{"compound": "Ba1 N2 Zr1(100) surface", "space_group": "P4/nmm", "system": "terminated by Ba1 N2 Zr1 over Ba1 N2 Zr1, from the bulk band edges", "method": "hybrid DFT (HSE06)", "VBM depth below vacuum [eV]": 3.2}
{"compound": "Ca2InNbO6", "space_group": "P21/c", "system": "(10-1) surface, ending in O over O, O and Ca, from the bulk band edges", "method": "DFT (r2SCAN)", "VBM depth below vacuum [eV]": 6.7}